Computed values

We ran DD-PBE0 on HSE06 geometries on the point defect Ir_Sn in rutile O2Sn (P4_2/mnm) (charge +2, spin 1/2, about D2h symmetry, nucleus: Sn with 6 O at 2.05 to 2.08 Å, 5.87 Å from the atom with the most spin, mean of 4 alike) (remark: the isotropic part lacks core polarization) and found that its isotropic ¹¹⁹Sn hyperfine coupling constant A_iso is 7.52 MHz and its anisotropic part (A∥ − a)/2 of the ¹¹⁹Sn hyperfine interaction is -0.70 MHz.